Simulation summary

PtMg<sub>2</sub>Ca (Cmcm) / PBEsol / near-Fermi-level density of states (DOS, window half-width ≈ 0.2 eV): 0.578 states/eV per atom
silver aluminate (R3m) / PBEsol / ρ: 5.625 g/cm³ / mean distance to the closest neighbouring atom: 1.873 Å / a-axis lattice constant: 3.049 Å / lattice parameter c: 18.36 Å / ⟨d⟩ from the Ag site to its 4 NNs: 2.303 Å
CoNbSe<sub>2</sub> (P-4m2), +3.6% biaxial strain parallel to (001) / LDA / volume per atom: 20.5 Å³/atom
CoV<sub>5</sub>Si<sub>2</sub> (P-4m2) / r²SCAN-L (remark: doubtful: the average over energy may be far from the value at the Fermi level itself, and can even change the other way) / near-Fermi-level density of states (DOS, window half-width ≈ 0.2 eV): 0.767 states/eV per atom
NiAlAsSe (R3m) / PET-OMat-S (machine-learned potential) / formation energy from the elements: -0.29 eV/atom
CuIrSc<sub>2</sub> (Fm-3m) / vdW-DF3-opt1 / near-Fermi-level density of states (DOS, window half-width ≈ 0.2 eV): 0.598 states/eV per atom / average Fermi velocity: 4.881 10⁵ m/s / Voigt–Reuss–Hill shear modulus: 48.42 GPa / VRH-averaged elastic modulus E: 130.1 GPa / elastic modulus C<sub>11</sub>: 181.2 GPa / elastic modulus C<sub>12</sub>: 117.0 GPa
Ti3IrNi3Si5 (R3m), +2% biaxial strain in the (0001) plane, other dimensions held / PBEsol / computed band gap: 0.00 eV
Hf2Zr2CN3 (P3m1), -1.5% biaxial strain in the (0001) plane / r2SCAN / near-Fermi-level density of states (DOS, window half-width ≈ 0.2 eV): 0.251 states/eV per atom / strain energy per atom: 11.21 meV per atom / mean biaxial stress (tension positive): -9.797 GPa
B<sub>2</sub>CO (I-42d) / HSE06 / CBM effective mass: 0.42 m_0
Ni<sub>2</sub>CrAlC (P4/mmm) / PET-OMat-S (machine-learned potential) / elastic modulus C<sub>44</sub>: 90.23 GPa / Poisson's ratio (Voigt–Reuss–Hill average): 0.278 / polycrystalline longitudinal sound velocity: 7.240 km s⁻¹ / S-wave velocity of the polycrystalline material: 4.015 km s⁻¹ / Debye characteristic temperature from elastic data: 599.8 K
wurtzite zinc polonide, +3% biaxial strain parallel to (0001) / r²SCAN+SOC / strain energy per atom: 13.32 meV per atom / mean biaxial stress (tension positive): 2.114 GPa
ordered SrS<sub>0.25</sub>Se<sub>0.75</sub> (Cmmm) / r2SCAN / volume per atom: 30.1 Å³/atom